compound  symmetry  case  functional  remark  migration barrier (at least along [1 0 1]) [eV]
HfO2 (hafnium dioxide)  P21/c  interstitial W (W_{i}) diffusion, monoclinic, charge state +2  DFT (r2SCAN)  only the highest hops were relaxed with spin polarisation; At the saddle of hop 4 the triplet is lower still, by 0.07 eV, so the defect may change its spin there; If the spin changes on the way, to 2 unpaired electrons, the barrier in r2SCAN could be as low as 2.65 eV  2.92